First-principles data

Crystal & Space group & Theory & Average volume per atom [Å³ per atom] \\
\hline
GaO & Imm2 & SG4 & 15.4 \\